Simulation summary

With r2SCAN+rVV10, we obtain for the reaction Ta-N + NH3 → Ta-NH2 + H-N of one molecule with one Ta-N bond in Ta3N5 in the amorphous state (at one 2.04 Å bond picked as typical, with the attacked Ta bonded to 6 N, and the leaving N to 4 Ta at angles of 99°, 112° and 127° to the bond, in the product) (remark: a learned potential made the glass; other bonds change too; the attacked bond doesn't fully break) a Bader charge of the attacked Ta of 2.51 e, a Bader charge of the leaving N of -1.59 e, a Bader charge of the molecule's N of -1.36 e and a Bader charge of the transferred H of 0.44 e.